DFT results

- Sc2InN3 in Immm, no. 71, ε_[100] = -3.6%, uniaxial: AM05 mh* (harmonic average over directions) 0.540 m0
- CaCuV4O12 in P-1, -0.75% biaxial strain in the (001) plane: DFT (PBE) (remark: doubtful) mh* (harmonic average over directions) 3.944 m0
- Na4MoWO8 in F-43m, no. 216, ε_[110] = -1.2%, uniaxial: optB88-vdW (remark: doubtful) mh* (harmonic average over directions) 4.093 m0
- cubic AlLaO3 in Pm-3m, +3% uniaxial strain along [110], other dimensions held: r2SCAN+D3(BJ)-ATM+SOC mh* (harmonic average over directions) 0.948 m0, E_strain 12.08 meV per atom, stress along the uniaxial loading direction (positive for tension) 11.56 GPa
- RbAg2I3 in Cmcm, no. 63: DFT (PBEsol) mh* (harmonic average over directions) 0.652 m0, Hill shear modulus 5.95 GPa, Hill Young's modulus EH 15.45 GPa, Poisson's ratio (Voigt–Reuss–Hill average) 0.299, longitudinal sound velocity vl (polycrystalline) 2.020 km/s
- Ti2Si3C5 in P3m1, no. 156, ε_[1-100] = +2.4%, uniaxial: DFT-LDA (remark: doubtful) mh* (harmonic average over directions) 0.698 m0
- BaCd2P2 in P-3m1, no. 164, ε_biax = -0.8% in the (0001) plane: DFT (PBEsol) mh* (harmonic average over directions) 0.132 m0
- GaAlP2 in Pmc2_1, no. 26, ε_[001] = -1.2%, uniaxial: DFT (PBE) mh* (harmonic average over directions) 0.372 m0, E_strain 1.540 meV per atom, stress along the uniaxial loading direction (positive for tension) -1.932 GPa